DFT results

r2SCAN with HSE06 band edges gives tantalum-site potassium (K_{Ta}) in anosovite-type Ta3N5 (on the 8f site with 6 N neighbours at a mean 2.09 Å) (remark: a charge may not be stable) a highest stable charge state of 4 e.

HSE06 predicts that interstitial Si in rhombohedral LaAlO3 in R-3c (remark: a further charge may be stable; a lower state may be missing; this method missed its lab check) has a highest stable charge state of 4 e and a lowest stable charge state q of 0.00 e.

r2SCAN with HSE06 band edges predicts that Ta on La's site in cubic La2O3 in Ia-3 (on the 24d site with 6 O neighbours at a mean 2.45 Å) (remark: a lower state may be missing; a further charge may be stable) has a highest stable charge state of 2 e.

HSE06 predicts that interstitial nickel (Ni_{i}) in monoclinic As2Se3 (remark: a lower state may be missing; a further charge may be stable; this method missed its lab check) has a highest stable charge state of 2 e.

DD-RSH-CAM gives interstitial molybdenum (Mo_{i}) in zincblende ZnS in F-43m (remark: a lower state may be missing; this method missed its lab check) a highest stable charge state of 3 e and a lowest stable charge state q of 0.00 e.

r2SCAN with HSE06 band edges predicts that zinc-site aluminum (Al_{Zn}) in ordered Mg0.125Zn0.875Se in F-43m (an ordered alloy, on the 24g site with 4 Se neighbours at a mean 2.46 Å) (remark: this method missed its lab check) has a highest stable charge state of 1 e and a lowest stable charge state q of 0.00 e.

DD-RSH-CAM predicts that interstitial potassium (K_{i}) in zincblende BP (remark: a lower state may be missing; the carriers may be the host's own; a further charge may be stable; this method missed its lab check) has a highest stable charge state of 1 e.

r2SCAN+rVV10 with HSE06 band edges gives selenium-site silicon (Si_{Se}) in alpha-GeSe (remark: a charge may not be stable; a further charge may be stable) a highest stable charge state of 2 e.

r2SCAN with HSE06 band edges gives interstitial tungsten (W_{i}) in ordered Ga0.75Al0.25P in P-43m (an ordered alloy) (remark: a lower state may be missing; a charge may not be stable) a highest stable charge state of 3 e.

HSE06 predicts that germanium-site rhodium (Rh_{Ge}) in α-quartz GeO2 (remark: the carriers may be the host's own; a charge may not be stable) has a highest stable charge state of 4 e.

HSE06 predicts that interstitial cobalt (Co_{i}) in ordered ZnSe0.25S0.75 in P-43m (an ordered alloy) (remark: a lower state may be missing; a further charge may be stable; this method missed its lab check) has a highest stable charge state of 2 e and a lowest stable charge state q of 0.00 e.

HSE06 predicts that aluminum-site lithium (Li_{Al}) in ordered AlSb0.5As0.5 in P-4m2 (an ordered alloy) (remark: a further charge may be stable) has a highest stable charge state of 0.00 e and a lowest stable charge state q of -2 e.